Simulation summary

transition-state theory on ωB97M-V//r2SCAN+rVV10 gives the reaction C7H8N* + H* → toluidine at a full inhibitor layer of p-toluidine (bound by toluidine + OH* → C7H8N* + H2O; 4.2 per nm²) on amorphous HfO$_{2}$ with 6.7 OH/nm² (A = 1.19 nm² per cell) (remark: r2SCAN+rVV10 missed its lab check on layers' densities and losses; one patch of a glass that a learned potential made) an Arrhenius activation energy E$_{a}$,f of the forward step, T = 250 °C of 0.66 eV, a log10 of the forward rate constant in s⁻¹ at 250 °C of 6.6, a log10 k$_{r}$ (reverse reaction, k$_{r}$ in s⁻¹) at 250 °C of 10.0, an E$_{A}$ (Arrhenius) for volatile product desorption at 250 °C of 1.30 eV and a log10(k$_{des}$/s⁻¹) of the gaseous product at 250 °C of 6.5.
transition-state theory on r2SCAN+rVV10 gives H2 adsorbed on a full inhibitor layer of 1,3-dimethylimidazol-2-ylidene (bound by IMe → C5H7N2* + ½ H2; 3.8 per nm²) on clean ruthenium (0001) surface (at a gas pressure of 10 Pa, in a 1.57 nm² simulation cell) (remark: this method missed its lab check on layers' densities and losses) a log10 of the equilibrium fractional coverage by the intact molecule at 250 °C, ignoring reactions of -7.4.
transition-state theory on rev-vdW-DF2//r2SCAN+rVV10 predicts that the reaction N-H* + HfCp(NMe2)3 → N-Hf(NMe2)3* + CpH (HfCp(NMe2)3 = (cyclopentadienyl)tris(dimethylamido)hafnium) on (101)-oriented α-cristobalite SiO$_{2}$ capped with 4.9 NH$_{2}$ per nm² of surface (at a gas pressure of 10 Pa, in a 1.63 nm² simulation cell) (remark: this method missed its lab check on sticking probabilities; a higher saddle may lie on the way; a lower path may exist; the slab has a lower form; the surface is metastable, as it has a lower form; with estimated vibrations) has a log10 of the rate constant from the adsorbed state in s⁻¹ at 250 °C of -4.1.
transition-state theory on optB88-vdW//r2SCAN+rVV10 predicts that the reaction HfCp(NMe2)3 → C11H22HfN3* + H* (by C-H scission, on the surface's metal atoms; HfCp(NMe2)3 = (cyclopentadienyl)tris(dimethylamido)hafnium) on (110) face of tungsten with a half monolayer of atomic oxygen adsorbed in threefold hollow positions (2×1 periodicity) (at a gas pressure of 10 Pa, in a 1.13 nm² simulation cell) (remark: r2SCAN+rVV10 missed its lab check on sticking probabilities; assumes that the H is carried off; crowded by its periodic images) has a base-10 logarithm of the per-site net rate in s⁻¹ at 150 °C, assuming no competing reactions of -0.4 and a base-10 logarithm of the per-site net rate in s⁻¹ at 250 °C, assuming no competing reactions of -1.9.
r2SCAN+rVV10 predicts that Mo(CO)6 adsorbed on a full inhibitor layer of acetylacetone (enol) (bound by Hacac → C5H7O2* + ½ H2; 3.4 per nm²) on bare TiN(100) slab (A = 1.78 nm² per cell) (remark: its electronic state is in doubt) has a closest O···H contact, O of the molecule to H of an inhibitor of 2.62 Å, a vertical position of the precursor's Mo atom relative to the topmost non-hydrogen atom of the unperturbed layer, positive above of 3.9 Å and a Bader net charge of the adsorbate of -0.12 e.